Simulation summary

We ran r2SCAN meta-GGA on the (41-50) Zr3Pd4 surface [R-3] and found that its γ_surf is 1.71 J m⁻².
When K4Zn3F10 [I4/mmm] (ion: Ni2+, site: Zn) is calculated with NEVPT2, the E(³T_2) of Ni²⁺ is 0.97 eV, the Ni²⁺ ³T_1(F) absorption band energy is 1.67 eV and the Ni²⁺ ³A_2 → ³T_1(P) transition energy is 3.31 eV.
We ran HSE06 hybrid DFT on In3VO6 [Ia-3] and found that its max. atomic moment is 1.59 μB and its Js is 0.00 T.
We ran r2SCAN meta-GGA on V2Mo2O11 [Cm] and found that its density ρ is 3.61 g cm⁻³, its E_hull (compound itself excluded from the hull) is 56 meV/atom and its cohesive energy of the solid is 5.66 eV per atom.
When a neutral Zn vacancy in CdZnTe2 [I-42d] is calculated with r²SCAN+rVV10, the vacancy-induced change in total magnetic moment is 0.00 μB.
When KZrS2 [R-3m] is calculated with r2SCAN meta-GGA, the volume is 22.5 Å³ per atom.
When the (041) Zr5Rh2In4 surface [Pbam] is calculated with r2SCAN meta-GGA, the work function φ is 4.01 eV.
When BiCoO3 [Pnma] is calculated with r²SCAN+U, the volume is 11.8 Å³ per atom.